Calculated properties

At the ωB97M-V/C-PCM//B3LYP-D4 level, the aqueous cleavage of the Si-O bond of Si(OH)3-OSi(OH)3 (a cluster model of SiO2) by HF with HCl (3 further explicit waters, etchant at 1 mol/L, its parts already together, associative path) (remark: this method missed its lab check) shows a ΔG‡(25 °C, largest rise from reactants or any earlier minimum) of 51.2 kJ mol⁻¹ and a log10 of the Eyring rate constant per bond (s⁻¹) at 25 °C and 1 M preassociated etchant of 3.8.

At the ωB97M-V//ωB97X-D3(BJ) level, the gas-phase dissociation CF2CFCF2⁺ → CF2=C=CF2 + F⁺ (parent molecule: pentafluoroallyl radical) (remark: not checked against measurements) shows a ΔE_diss(0 K) of 12.42 eV.

At the r2SCAN+rVV10 level, a shorted MFM stack of RuAl(110)/o-Hf0.5Zr0.5O2(001) (Pca21)/RuAl(110) (8 cation planes thick, ordered alloy, CsCl-type RuAl strained to fit the film, abrupt single-domain model, polarization counted from cubic fluorite, polarized from bottom to top, with one O vacancy in the outermost layer at the bottom interface, one per 79 Å², neutral cell, planes counted from the interface that the polarization points away from) (remark: not checked against measurements) shows a band shift due to the defect at cation plane 7, relative to E_F of -0.02 eV and a band shift due to the defect at cation plane 8, relative to E_F of -0.01 eV.

At the a mean-field microkinetic model on r2SCAN+rVV10//rev-vdW-DF2 (worse than guessing on published processes) level, thermal ALD of CuAl2 on Al-terminated θ-CuAl2(001) from [CuI]3, then AlCl3, then H2 (doses: 10 Pa for 2 s then 100 Pa for 10 s then 100 Pa for 10 s, with 5 s purges) (remark: this model missed its lab check; growth from the precursor alone may be false; saturation is unsure, as dense layers rebuild the surface; no growth of CuAl2; that may be false, as this functional puts deposition too far uphill) shows a net Al gain per ALD cycle at a substrate temperature of 100 °C of 0.00 atoms/nm², a net Cu gain per ALD cycle at a substrate temperature of 100 °C of 0.00 atoms/nm², a net Al gain per ALD cycle at a substrate temperature of 200 °C of 0.00 atoms/nm² and a net Cu gain per ALD cycle at a substrate temperature of 200 °C of 0.13 atoms/nm².

At the transition-state theory on rev-vdW-DF2//r2SCAN+rVV10 level, (diisopropylamino)silane adsorbed on a full inhibitor layer of (dimethylamino)trimethylsilane (bound by SiMe3(NMe2) → SiC5H14N* + ½ H2; 2.0 per nm²) on bare W(110) (1.48 nm² cell) (remark: not checked against measurements; the inhibitors move aside, over an unknown barrier; with estimated vibrations) shows an Arrhenius activation energy for molecular desorption (250 °C) of 0.90 eV, a log10 of the rate coefficient for molecular desorption in s⁻¹ at 150 °C of 8.0, a log10 of the rate coefficient for molecular desorption in s⁻¹ at 250 °C of 10.1 and a log10 of the rate coefficient for molecular desorption in s⁻¹ at 350 °C of 11.5.

At the ωB97M-V/SMD//B3LYP-D4 level, aqueous-phase silicon–nitrogen bond hydrolysis assisted by H3PO4 in silicon nitride modeled as the Si(NH2)(OH)2-N(SiH3)2 cluster (3 extra explicit H2O, [etchant] = 1 M, associative pathway) (remark: this method missed its lab check) shows a Gibbs free energy of the reactant complex relative to the separated reactants at 25 °C of -6.9 kJ mol⁻¹, a free energy of the Si–O bond-forming transition state TS1 relative to the isolated reactants at 25 °C of 20.1 kJ mol⁻¹, a G_rel of the 1st intermediate (adduct, T = 25 °C, referenced to separated reactants) of 7.0 kJ mol⁻¹, a G(INT2, adduct) − G(separated reactants) at 25 °C of 5.7 kJ mol⁻¹, a free energy of the H-transfer transition state TS3 relative to the isolated reactants at 25 °C of 10.4 kJ mol⁻¹ and a Gibbs free energy of the third intermediate (adduct) relative to the separated reactants at 25 °C of -8.4 kJ mol⁻¹.

At the HSE06 on r2SCAN geometries level, an In atom (bonded to 6 O at 2.04 to 2.45 Å) in amorphous InGaZnO4 (defect-free, quenched sample 4) (remark: such values missed their lab check, which had only other elements; a learned potential made the glass) shows a nuclear quadrupole interaction constant C_Q(¹¹⁵In) of 78 MHz.

According to r2SCAN+rVV10, TiN(111) with 1 ML O on the next N sites, H on 1/3 of the O, and adsorbed NO (molecular adsorption, coverage 1.08 nm⁻²) (remark: an idealized termination; a bond of the surface opens) has a total Bader charge summed over the adsorbate atoms, net of nuclear charge of -1.55 e, a ΔWF on adsorption of 0.51 eV and an absolute value of the Hirshfeld magnetic moment on the adsorbate of 0.00 Bohr magnetons.

At the ωB97M-V/SMD//B3LYP-D4 level, H3PO4-mediated Ti–O bond scission in the TiO2 model cluster Ti(OH)3-OTi(OH)3 in water (plus 3 explicit H2O, etchant conc. 1 M, route beginning with attachment of the incoming group to the metal) (remark: this method missed its lab check; includes the metal's uptake of water; the metal may hold too few waters; forms with a further bridge, which can be much lower, were left out) shows an electronic energy of the third intermediate relative to the separated reactants (with the bond whole and a new group other than water on the metal) of -98.2 kJ/mol, an electronic energy of the fourth transition structure (breaking of the Ti–O bond) measured from the reactants at infinite separation of -66.5 kJ mol⁻¹ and an E_el(product complex) − E_el(separated reactants) of -60.9 kJ mol⁻¹.

According to one-shot HSE06 on r2SCAN+rVV10 orbitals and geometries, a polar o-phase (Pca21) ZrO2 (011) film with 8 layers of metal ions and vacuum on both sides (polar axis [001], positive face: F⁻ added, negative face: O → F, 1 each per 38 Å²) (remark: not checked against measurements; the k-mesh can miss a band edge) has a depth of the bulk conduction band minimum below the vacuum level of the positive polar face of 3.63 eV and a depth of the bulk conduction band minimum below the vacuum level of the negative polar face of 1.67 eV.

According to r2SCAN+rVV10, TiO2 (α-PbO2 prototype, 8 f.u.) with 4 Ga-for-Ti and 4 Sb-for-Ti substitutions (lowest-energy configuration found, relaxed to zero stress, space group P2/c) (remark: not checked against measurements; the α-PbO2-type cell's phonons weren't tested) has a mean Ga–X distance (X = bonded atom) of 1.979 Å, an ECN of Ga of 6, a mean Sb–X distance (X = bonded atom) of 1.988 Å and an ECN of Sb of 5.9.

At the binary-encounter-Bethe (BEB) theory on Hartree-Fock orbitals with an ωB97M-V threshold level, gaseous RuCp(allyl)(CO) (name: (allyl)(carbonyl)(cyclopentadienyl)ruthenium) (remark: not checked against measurements; Hartree-Fock's electronic state may differ from DFT's) shows a 50 eV total electron ionisation (EI) cross-section of 23.8 Å², a 70 eV total electron ionisation (EI) cross-section of 25.5 Å², a 100 eV total electron ionisation (EI) cross-section of 25.1 Å², a 200 eV total electron ionisation (EI) cross-section of 20.3 Å², a 500 eV total electron ionisation (EI) cross-section of 12.1 Å² and a 1000 eV total electron ionisation (EI) cross-section of 7.37 Å².

At the hybrid DFT (HSE06) level, the Rh_W defect in 2H-tungsten diselenide shows a zero-phonon energy for hole capture at a centre of charge -1 of 0.78 eV, a d_FC (hole capture, initial charge state -1) of 0.13 eV, an average phonon energy ⟨ħω⟩ for hole trapping at a defect of charge -1 of 16 meV, a classical barrier ΔE_b for non-radiative hole capture in the -1 charge state of 0.86 eV, an emission peak energy for radiative hole capture in charge state -1 of 0.66 eV and an emission linewidth at 300 K for hole capture by the -1 charge state of 0.19 eV.

At the DFT (r2SCAN) level, a single interstitial Rh atom in a-HfO2 (charge state -1, averaged over the lowest-energy site in each cell) (remark: a learned potential made the glass) shows a Rh Bader charge of -0.34 e and a total magnetization of 0 Bohr magnetons.

At the harmonic transition-state theory on r2SCAN+rVV10//rev-vdW-DF2 level, the reaction dmap* → CH3N(CH3)CHCH(CH3)O* + H* on Si-terminated NiSi2(111) (dmap: 1-dimethylamino-2-propoxide) (remark: the same calculation in rev-vdW-DF2 missed its lab check on barriers; the barrier may be too low, as DFT didn't follow the whole path) shows a log10 of the forward rate constant in s⁻¹ at 200 °C of 0.0, a log10 of the forward rate constant in s⁻¹ at 300 °C of 2.5, a log10 of the forward rate constant in s⁻¹ at 400 °C of 4.3 and a base-10 logarithm of the per-site reverse rate constant in s⁻¹ at 300 °C and unit coverages of 5.6.

According to r2SCAN+rVV10, the ligand transfer O* + BF3 → O-BF2* + F*, which hands F to a top Hf atom (originally bonded to 6 O) on bare m-HfO2(-111) surface (1.31 nm² surface cell) has a zero-point correction to the adsorption energy before reaction of 0.05 eV and a zero-point correction to ΔE_r, infinitely separated reactants to product of 0.04 eV.

According to DFT (r2SCAN), the Ti_Rh defect in rhodium metal (Rh) (space group Fm-3m, cubic) has a net Bader charge of titanium of 1.55 e, a local magnetic moment on Ti of 0.0 Bohr magnetons, a V_rel of 1.1 Å³ and a closest Ti-Rh contact of 2.67 Å.

At the ωB97M-V/C-PCM//B3LYP-D4 level, the aqueous reaction with reactants NH2OH and Si(OH)3(NH2) and products NH3 and Si(OH)3(ONH2) (non-ionized species at 1 mol·L⁻¹ in pure water, solvent not modeled explicitly) (remark: checked against only a few measurements) shows a Gibbs free energy change for the reaction at 25 °C of -33.1 kJ mol⁻¹.

At the r2SCAN on r2SCAN+rVV10 geometries level, a surface Ru atom (bonded to 9 Ru, and to I of the adsorbate; 1.2 Å below the adsorbate-free surface's top heavy atom) beside intact adsorbed EtI on Ru(0001) slab with an ordered (2×2) overlayer of O adatoms in threefold hcp positions (¼ monolayer) (surface coverage 0.99 nm⁻²) shows a net Bader charge of the ruthenium atom in the ground state of -0.01 e and a Bader charge on core-ionised Ru, counting the hole's positive charge of -0.30 e.

At the optB88-vdW on rev-vdW-DF2 geometries level, an ordered monolayer of the phosphonic acid C11H23O3P (R-PO(OH)2 → RPO3H* + ½ H2, R = undec-10-enyl) on bare Mo(110) substrate (4.77 molecules per square nanometre, with 1 in the computational cell) (remark: this kind of calculation missed its lab check; such changes were mostly too negative; noisy by about 0.05 eV) shows an overlayer-induced change in work function ΔW of -2.35 eV.

According to RPBE//rev-vdW-DF2, *SiBrI2 → *SiI2 + *Br on t-WSi2(112) (tetragonal phase, Si-terminated) (remark: not checked against measurements; a pose with a barely broken bond is lower) has a surface reaction energy ΔE, each adsorbate in its own cell of -0.66 eV.

At the DFT (r2SCAN) level, Zr at the Cu/TaN coincidence phase boundary, (111) plane of Cu against the Ta-terminated (0001) plane of WC-type TaN (Cu-site substitutional solute 1.1 Å off the interface plane, 1 solute per 0.66 nm², 4:3 surface-cell ratio, 30° in-plane rotation, TaN under -0.6% and -0.6% strain) (remark: not checked against measurements; an idealized interface, with no sites tried inside the TaN) shows an energy of the segregated solute minus that of the solute on a substitutional site in bulk Cu of 0.25 eV.

At the PBEsol on r2SCAN+rVV10 geometries level, a freestanding (001)-oriented brookite (Pbca) TiO2 film 6 cation layers thick (orientation given for a 9.2 × 5.4 × 5.1 Å bulk cell, each surface carrying 1 adsorbed H2O per 50 Å²) (remark: the same calculation in r2SCAN+rVV10 missed its lab check) shows a surface formation energy (mean of both faces, relative to the crystal and free H2O at 0 K) of 0.65 J/m^2 and a binding energy per adsorbed H2O relative to the pristine film (negative for favorable binding) of -1.206 eV.

At the RPBE level, a single ruthenium adatom on copper (100) subjected to 3% in-plane biaxial compression (remark: not checked against measurements) shows an E_a for hopping along the fast-diffusion direction of 0.703 eV and a surface exchange barrier of 0.695 eV.